Computed values

| formula | system | method | remark | energy relative to 0.5 perovskite SrTiO3 + 0.5 perovskite SrHfO3 [meV per formula unit] |
|---|---|---|---|---|
| (111)-oriented SrTiO3/SrHfO3 perovskite superlattice | 2 and 2 cation planes in turn, stress-free | r²SCAN+rVV10 | not checked against measurements | 79.3 |